Computed values

Crystal; Symmetry; Method; Compression modulus [GPa]; experiment
U3Ra2O11; Cm; r²SCAN+U; 71; -
AlMg2N2; P-3m1; r²SCAN+rVV10; 95; -
ZnCuAsO4; P3_1; r²SCAN+U; 25; -
BiLa4O4I; Cmmm; r2SCAN; 65; -
Ba2Ge; Pnma; r2SCAN; 24; -
polar orthorhombic zirconia; -; r2SCAN; 205; ZrO2 (phase not stated): bulk modulus = 212 GPa
MoAlO4; Cmmm; r²SCAN+U; 246; -
Co2CaO4; P2/m; r2SCAN; 165; -